{"compound": "BaGaSbS₄", "space_group": "P2₁/m", "method": "r2SCAN+rVV10", "band centre from the valence band top (filled shells, Sb 5s) [eV]": -7.98, "electrons per atom (filled shells, Sb 5p)": 2.3, "electrons per atom (filled shells, S 3p)": 4.8, "band centre from the valence band top (filled shells, S 3p) [eV]": -2.00}
{"compound": "BaTm₂Te₄", "space_group": "Pnma", "method": "r2SCAN+rVV10", "band centre from the valence band top (filled shells, Te 5p) [eV]": -2.08}
{"compound": "ordered AgInSe₁.₅S₀.₅", "space_group": "C2", "method": "r2SCAN+rVV10", "band centre from the valence band top (filled shells, Se 4p) [eV]": -2.72, "electrons per atom (filled shells, S 3p)": 4.8, "band centre from the valence band top (filled shells, S 3p) [eV]": -3.14}
{"compound": "RbIn5Br6", "space_group": "C2/m", "method": "r2SCAN+rVV10", "band centre from the valence band top (filled shells, Br 4p) [eV]": -3.03}
{"compound": "ordered CuGaTe₀.₅Se₁.₅", "space_group": "C2", "method": "r²SCAN", "band centre from the valence band top (filled shells, Te 5s) [eV]": -11.77, "electrons per atom (filled shells, Te 5p)": 4.4, "band centre from the valence band top (filled shells, Te 5p) [eV]": -3.27, "electrons per atom (filled shells, Se 4p)": 4.6, "band centre from the valence band top (filled shells, Se 4p) [eV]": -3.90}
{"compound": "LaAgSnSe3", "space_group": "Pnma", "method": "r2SCAN+rVV10", "band centre from the valence band top (filled shells, Sn 5s) [eV]": -5.98, "electrons per atom (filled shells, Sn 5p)": 1.7, "electrons per atom (filled shells, Se 4p)": 4.7, "band centre from the valence band top (filled shells, Se 4p) [eV]": -2.64}
{"compound": "K₂GaI₅", "space_group": "I4mm", "method": "r2SCAN+rVV10", "band centre from the valence band top (filled shells, I 5p) [eV]": -1.64}
{"compound": "2H-InAs", "method": "r2SCAN+rVV10", "band centre from the valence band top (filled shells, As 4p) [eV]": -2.61}
{"compound": "RbNaInCl₃", "space_group": "P2₁/m", "method": "r2SCAN+rVV10", "band centre from the valence band top (filled shells, Cl 3p) [eV]": -2.33}
{"compound": "TlSrZnBr₅", "space_group": "C2/c", "method": "r2SCAN+rVV10", "band centre from the valence band top (filled shells, Br 4p) [eV]": -1.25}
{"compound": "Cs₂AgNbSe₄", "space_group": "Fddd", "method": "r2SCAN+rVV10", "band centre from the valence band top (filled shells, Se 4p) [eV]": -1.80}
{"compound": "AgInCl₄", "space_group": "P4̄2c", "method": "r2SCAN+rVV10", "band centre from the valence band top (filled shells, Cl 3p) [eV]": -2.27}